Computed values

Task: estimate the LDA result for B1 titanium(IV) carbide (under uniaxial strain of +0.5% in the [110] direction).
Answer: lowest optical phonon at the zone centre (negative if imaginary) 544.6 cm⁻¹

Q: What does HSE06 give for BaZnCd$_{3}$ [I4mm]?
A: The lowest optical phonon at the zone centre (negative if imaginary) is 56.42 cm⁻¹.

Task: estimate the r²SCAN result for Rb$_{2}$K$_{2}$BeAsP [R3m] (uniaxial ε_[11$\bar{2}$0] = -3%, ε$_{⊥}$ = 0).
Answer: lowest optical phonon at the zone centre (negative if imaginary) 38.81 cm⁻¹, mean electronic relative permittivity 4.122 and long-wavelength refractive index (mean over directions) 2.030

Task: estimate the PBEsol result for Al$_{5}$P$_{4}$Sb [R3m] (+1% biaxial strain parallel to (0001)).
Answer: lowest optical phonon at the zone centre (negative if imaginary) 48.05 cm⁻¹, mean lattice thermal conductivity at 300 K 25.95 W/(m K), lattice thermal conductivity across the c axis at 300 K 34.45 W/(m K) and mean lattice thermal conductivity at 300 K with a single isotope of each element 26.09 W/(m K)

Q: What does r²SCAN give for BaIrRhO$_{6}$ [P312]?
A: The lowest optical phonon at the zone centre (negative if imaginary) is 84.87 cm⁻¹.

Q: What does r²SCAN give for Zr$_{2}$RuSi$_{2}$ [Immm]?
A: The lowest optical phonon at the zone centre (negative if imaginary) is 149.8 cm⁻¹.

Task: estimate the r²SCAN result for CdGa2Te4 [P-42m].
Answer: lowest optical phonon at the zone centre (negative if imaginary) 47.45 cm⁻¹

Q: What does GFN1-xTB (tight binding) give for Ti$_{3}$MoC$_{4}$ [R$\bar{3}$m]?
A: The lowest optical phonon at the zone centre (negative if imaginary) is 94.32 cm⁻¹.

Q: What does PBEsol give for KBiSe$_{2}$ [R3m] (at 3 GPa)?
A: The lowest optical phonon at the zone centre (negative if imaginary) is 78.67 cm⁻¹, the mean electronic relative permittivity is 9.386 and the long-wavelength refractive index (mean over directions) is 3.064.

Q: What does HSE06+D3(BJ) give for SbN9 [R-3] (at 4 GPa)?
A: The lowest optical phonon at the zone centre (negative if imaginary) is 82.42 cm⁻¹.

Q: What does PBEsol give for In$_{4}$GaP$_{5}$ [I$\bar{4}$] (uniaxial ε_[100] = -4.5%, ε$_{⊥}$ = 0)?
A: The lowest optical phonon at the zone centre (negative if imaginary) is 73.92 cm⁻¹.

Task: estimate the r²SCAN result for In3Al2P2Sb3 [R3m] (+3% uniaxial strain along [1-100], other dimensions held).
Answer: lowest optical phonon at the zone centre (negative if imaginary) 28.82 cm⁻¹

Q: What does r²SCAN give for MgH$_{2}$CdO$_{2}$Cl$_{2}$ [P3m1]?
A: The lowest optical phonon at the zone centre (negative if imaginary) is 38.66 cm⁻¹, the mean electronic relative permittivity is 3.043, the long-wavelength refractive index (mean over directions) is 1.744 and the birefringence (extraordinary less ordinary index) is -0.048.

Task: estimate the PBEsol result for CdHgS$_{2}$ [C2] (+2.4% biaxial strain parallel to (010)).
Answer: lowest optical phonon at the zone centre (negative if imaginary) 29.73 cm⁻¹

Task: estimate the r²SCAN result for Ga$_{2}$AlBN$_{4}$ [P$\bar{4}$2m].
Answer: lowest optical phonon at the zone centre (negative if imaginary) 207.1 cm⁻¹

Task: estimate the rev-vdW-DF2 result for molybdenum dinitride [Fd$\bar{3}$m].
Answer: lowest optical phonon at the zone centre (negative if imaginary) 96.00 cm⁻¹

Q: What does MACE-MPA-0 (machine-learned potential) give for MgZnCdS$_{3}$ [P1]?
A: The lowest optical phonon at the zone centre (negative if imaginary) is 54.53 cm⁻¹.

Q: What does PBEsol give for CsRbH$_{4}$N$_{2}$ [Pm] (+1.5% biaxial strain parallel to (001))?
A: The lowest optical phonon at the zone centre (negative if imaginary) is 32.05 cm⁻¹, the mean electronic relative permittivity is 2.919 and the long-wavelength refractive index (mean over directions) is 1.708.

Task: estimate the MACE-MPA-0 (machine-learned potential) result for YHfIr$_{2}$Al [I$\bar{4}$m2] (in the YTiIr$_{2}$Al lattice).
Answer: lowest optical phonon at the zone centre (negative if imaginary) 94.71 cm⁻¹

Q: What does HSE06 give for LiSePS [Pm]?
A: The lowest optical phonon at the zone centre (negative if imaginary) is 112.6 cm⁻¹.

Q: What does r²SCAN give for MgAg$_{4}$P$_{2}$ [P4$_{2}$/mnm]?
A: The lowest optical phonon at the zone centre (negative if imaginary) is -73.93 cm⁻¹.

Q: What does r²SCAN give for AgCuCl6 [P312]?
A: The lowest optical phonon at the zone centre (negative if imaginary) is 76.23 cm⁻¹.

Task: estimate the PBEsol result for Mg5O2Te3 [I-4m2].
Answer: lowest optical phonon at the zone centre (negative if imaginary) 13.58 cm⁻¹, mean electronic relative permittivity 5.656 and long-wavelength refractive index (mean over directions) 2.378

Q: What does PBEsol give for MgZn$_{2}$S$_{3}$ [P3m1]?
A: The lowest optical phonon at the zone centre (negative if imaginary) is 56.58 cm⁻¹, the mean lattice thermal conductivity at 300 K is 16.55 W/(m K), the lattice thermal conductivity across the c axis at 300 K is 18.23 W/(m K), the lattice thermal conductivity along the c axis at 300 K is 13.19 W/(m K) and the mean lattice thermal conductivity at 300 K with a single isotope of each element is 17.26 W/(m K).